First-principles data

GGA-PBEsol run on In1 Ti2 (I4/mmm), vanadium-for-titanium substitution, 1 in 18 finished: length of lattice vector a = 3.310 Å, lattice constant c = 9.732 Å, ⟨d_NN⟩ (dopant site, 14-fold coordination) = 3.019 Å, volume change per atom = -0.780 %
r²SCAN run on MoSSe, sheet finished: length of lattice vector a = 3.250 Å, unit-cell parameter b = 5.624 Å, separation of the outermost nuclei along the surface normal = 3.342 Å